DFT results

A surface Ir atom (bonded to 9 Ir, and to N of the adsorbate; 1.2 Å below the adsorbate-free surface's top heavy atom) beside intact adsorbed NH2 on Ir(111), with a quarter layer of O in fcc hollows (2×2) (coverage 0.98 per nm²) was studied in r²SCAN ΔSCF on r²SCAN+rVV10 geometries, where its Fermi-referenced Ir 4f7/2 XPS binding energy calibrated to a single measured peak equals 60.54 eV, its iridium 4f7/2 core-electron binding energy shift (ΔCEBE) from the same level in the substrate equals -0.27 eV, its initial-state part of BE(Ir 4f7/2) − BE(substrate Ir 4f7/2) equals -0.36 eV and its final-state component of the Ir 4f7/2 CLS (referenced to the substrate line) equals 0.09 eV.